* B5P2AsSb2 (P1): HSE06 hybrid DFT effective mass of electrons 0.28 m₀
* tetragonal Pd₄Fe₃Pt₅Co₄Ni₄ (No. 107): optPBE-vdW magnetic moment per atom 0.98 μB per atom
* tetragonal NbNiAl₂ (No. 119): SCAN density of states N(E) averaged over approximately EF ± 0.4 eV 0.788 states/eV per atom
* tetragonal ScAuAg(110) slab (No. 123), 9.9 Å film: r2SCAN meta-GGA density of states N(E) averaged over approximately EF ± 0.2 eV 0.571 states/eV per atom